Compound, System, Method, Remark, Result
bare (110)-oriented tantalum surface, "surface Ta atom (bonded to 10 Ta, and to O and C of the adsorbate; 0.1 Å above the adsorbate-free surface's top heavy atom; one of 4 alike) beside intact adsorbed Mo(CO)6, areal coverage of 0.81 per square nanometer", RPBE ΔSCF on r²SCAN+rVV10 geometries, "its lab check passed, but had no case like this", "core-level Ta 4f7/2 binding energy (from the Fermi level, calibrated to one measured line) 22.28 eV; core-level Ta 4f7/2 binding-energy shift (relative to the substrate's own line) 0.71 eV"
clean AlN(10-10), "Ta atom (bonded to 5 Cl, and to 2 N of the surface) of intact adsorbed TaCl5, areal coverage of 1.08 per square nanometer", PBEsol ΔSCF on r²SCAN+rVV10 geometries, "its lab check passed, but had no case like this; partly dissociated, with a bond stretched by over 18%; its calibration, in a metal, may not carry over; at best metastable, as a reacted form is lower; less sure, as electrons probably drifted into a level that the hole pulls down; less sure for a transition metal in a compound", "core-level Ta 4f7/2 binding energy (from the vacuum level of the adsorbate-free surface, calibrated to one measured line) 30.84 eV"
"hydroxylated monoclinic HfO2(001), with 7.6 bridging OH per nm²", "Ta atom (in C12H29N3Ta; bonded to 3 N, and to 3 O of the surface) of the adsorbed product of the step O-H* + Ta(NtBu)(NEt2)3 → O-Ta(NtBu)(NEt2)2* + HNEt2, coverage 0.95 per nm²", r²SCAN ΔSCF on r²SCAN+rVV10 geometries, "its lab check passed, but had no case like this; its calibration, in a metal, may not carry over; the product may have lower forms; less sure for a transition metal in a compound", "core-level Ta 4f7/2 binding energy (from the vacuum level of the adsorbate-free surface, calibrated to one measured line) 29.31 eV"
"bare θ-TaN(0001), ending in Ta", "surface Ta atom (bonded to 3 N, and to F of the adsorbate; 0.1 Å above the adsorbate-free surface's top heavy atom; one of 5 alike) beside reacted MoF6 (split into F4Mo (on Ta) and 2 × F (on Ta)), areal coverage of 1.12 per square nanometer", RPBE ΔSCF on r²SCAN+rVV10 geometries, "its lab check passed, but had no case like this; the surface is metastable, as it has a lower form; its calibration, in a metal, may not carry over; other products may be lower", "core-level Ta 4f7/2 binding energy (from the Fermi level, calibrated to one measured line) 23.02 eV"
amorphous Ta2O5 with 4.7 OH groups/nm², "Ta atom (in C6H18N3Ta; bonded to 3 N, and to 2 O of the surface) of the adsorbed product of the step O-H* + O-Ta(NMe2)4* → (O)2Ta(NMe2)3* + HNMe2 (earlier: Ta(NMe2)5 binds at O-H and loses NMe2 as HNMe2), areal coverage of 0.79 per square nanometer", r²SCAN ΔSCF on r²SCAN+rVV10 geometries, "its lab check passed, but had no case like this; one small patch, and a learned potential made the glass; the surface is metastable, as it has a lower form; its calibration, in a metal, may not carry over; the product may have lower forms; less sure for a transition metal in a compound", "core-level Ta 4f7/2 binding energy (from the vacuum level of the adsorbate-free surface, calibrated to one measured line) 30.28 eV"
bare anatase-phase TiO2 (101) substrate, "Ta atom (bonded to 5 Cl, and to O of the surface) of intact adsorbed TaCl5, areal coverage of 0.86 per square nanometer", PBEsol ΔSCF on r²SCAN+rVV10 geometries, "its lab check passed, but had no case like this; its calibration, in a metal, may not carry over; less sure for a transition metal in a compound", "core-level Ta 4f7/2 binding energy (from the vacuum level of the adsorbate-free surface, calibrated to one measured line) 31.58 eV"
Ge(100)-(2×1):H with H–Ge–Ge–H dimers, "Ta atom (in C8H24N4Ta; bonded to 4 N, and to Ge of the surface) of the adsorbed product of the step Ge-H* + Ta(NMe2)5 → Ge-Ta(NMe2)4* + HNMe2, areal coverage of 0.78 per square nanometer", r²SCAN ΔSCF on r²SCAN+rVV10 geometries, "its lab check passed, but had no case like this; its calibration, in a metal, may not carry over; the product may have lower forms; less sure, as electrons probably drifted into a level that the hole pulls down; less sure for a transition metal in a compound", "core-level Ta 4f7/2 binding energy (from the vacuum level of the adsorbate-free surface, calibrated to one measured line) 29.78 eV"